formula; case; theory; avg. Bader charge (bonded O neighbors, pre-kick) [e]
reconstructed bare monoclinic HfO2(001) with O then replaced by 2 F at 5.7 per nm²; recoil ejection of HfF4 from the surface, kick along the outward normal to the entire HfF4 group with the ligands it shares with neighbours, 3 Hf–O and 3 F–Hf surface bonds, Hf 1.69 Å beneath the top atom, cell area 1.06 nm², 0 K; r2SCAN; -1.33